Formula & Symmetry & Case & Theory & Remark & Result \\
\hline
4H-SiC & P63mc & vanadium (V, which isn't a vacancy) on Si's site next to interstitial C, 4H polytype, charge +2, spin 1/2, on the quasi-cubic site of Si, about Cs symmetry, nucleus: C with 1 C at 1.46 Å, 3 Si at 1.91 to 2.17 Å and 1 V at 2.13 Å, 2.13 Å from the atom with the most spin & r²SCAN on HSE06 geometries & in a test radical the isotropic part was over 25% off the all-electron value & isotropic ¹³C hyperfine coupling a -5.32 MHz; axial ¹³C hyperfine coupling b (A∥ = a + 2b) 6.44 MHz \\
initially bare GaAs(110), after adsorbing 6.7 HBr per nm² & - & removal of one surface atom as GaBr3(g), 1.35 nm² cell & HSE06//r²SCAN+rVV10 & not checked against measurements; a rebuilt layer, which a real surface needn't reach; an upper bound & removal energy (at the easiest site found, with any ligands taken from the surface) 1.77 eV \\
cubic indium oxide & - & point defect P$_\text{O}$, charge +2, spin 1/2, about C1 symmetry, nucleus: In with 5 O at 2.09 to 2.22 Å and 1 P at 2.64 Å, 2.64 Å from the atom with the most spin & r²SCAN on HSE06 geometries & this charge is never the stable one & quadrupole coupling eQVzz/h of ¹¹⁵In 125 MHz; net spin on the atom (in its Voronoi cell) 0.024 electrons \\
bare θ-TaN(0001), ending in Ta & - & ordered monolayer of the thiol C12H26S (R-SH → RS* + ½ H2, R = dodecyl), 4.48 molecules per nm², 1 per cell & r²SCAN+rVV10 on rev-vdW-DF2 geometries & not checked against measurements; the uncoated surface has a lower, rebuilt form & reaction energy per molecule (from the uncoated surface and the gas, negative if favourable) -4.17 eV \\
perovskite BaTiO$_3$ with 4 Ba replaced by Bi and 4 Ti by Sc in a supercell of 8 formula units & - & one SQS realization, σ = 0, space group Cc & PBEsol & not checked against measurements & theoretical band gap 3.1 eV \\
the reaction RhH(CO)4* → RhH(CO)3* + CO* on Rh(111) precovered with 7.9 CO per nm² & - & 1.01 nm² cell & harmonic transition-state theory on rev-vdW-DF2 & this method missed its lab check on clean surfaces' barriers; the saddle has no imaginary mode on a rigid slab; may be too fast, as any rise to the separated fragments isn't counted & log10 of the reaction probability per collision from the gas (300 °C, if the layer doesn't block it) 0.0 \\
second transition state in the aqueous oxidation of the Si-H bond of SiH(SiH3)2-H (a cluster model of silicon) by HO2⁻ & - & 2 further explicit waters, etchant at 1 mol/L, multistep oxidation; at this point: H-O forms, Si-H breaks, O-O breaks and H transfer & B3LYP-D4/C-PCM & - & Si-H distance (bond to the leaving group) 1.632 Å; magnitude of the imaginary frequency 647 cm-1 \\
perovskite BaTiO$_3$ with 2 Ba replaced by Nd and 2 Ti by Al in a supercell of 8 formula units & - & one quasirandom supercell, relaxed to zero stress, Cm, pseudocubic axes chosen so that a ≤ b ≤ c & r²SCAN+rVV10 & not checked against measurements; includes local shifts around the defects & mean polar displacement of Ti along a 0.023 Å; mean polar displacement of Ti along b 0.047 Å; mean polar displacement of Ti along c 0.047 Å \\
amorphous Ga-Zn-O with Ga:Zn = 1:2 & - & O atom (bonded to 3 Ga; 3.33 Å from the defect) at an O vacancy holding one H (charge +1; as H on metal; the missing O was bonded to 1 Ga and 3 Zn; nearest metals Zn at 1.8 Å, Zn at 1.9 Å, Zn at 2.8 Å, Ga at 3.0 Å and Zn at 3.2 Å) & HSE06 on r²SCAN geometries & such values missed their lab check; a learned potential made the glass; includes a lasting rearrangement of the glass & quadrupole coupling C_Q of ¹⁷O 6.25 MHz \\
perovskite SrZrO3 with 1 In for Zr and 1 interstitial H in 8 formula units & - & lowest arrangement found, stress-free, space group P1, pseudocubic axes a ≤ b ≤ c & PBEsol & not checked against measurements & lattice constant a 4.086 Å; lattice constant b 4.103 Å; lattice constant c 4.114 Å; volume per formula unit 68.95 Å³; mean bond angle at the anions that join octahedra 154.0 degrees; largest deviation of a cell angle from 90° 0.8 degrees \\
Q³ α-cristobalite SiO$_2$(101) surface (4.9 SiOH nm⁻²) & - & band of the bend of OH bonded to Al (mixed with the motion of the slab's own bonds; the lower in wavenumber of 2 such; one mode per cell) at the reacting site before the step Al-O-H* + Hf(NMe2)4 → Al-O-Hf(NMe2)3* + HNMe2 (earlier: AlMe3 monomer binds at O-H and loses Me as CH4, then H2O replaces the grafted group's Me with OH, releasing CH4 (twice)), cell area 1.6 nm² & r²SCAN+rVV10 & not checked against measurements; less sure, as it couples to atoms that were held & infrared intensity (per cell, field normal to the surface) 1.2 km/mol \\
the aqueous cleavage of the Si-N bond of SiF3-N(SiH3)2 (a cluster model of silicon nitride) by HF & - & 1 further explicit water, etchant at 1 mol/L, associative path & r²SCAN-D4/SMD//B3LYP-D4 & this method missed its lab check; the change with temperature is unreliable; ωB97M-V's Si-N barriers are far below those from measured etch rates & log10 of the Eyring rate per bond in s⁻¹ (80 °C, 1 mol/L of etchant) 3.1 \\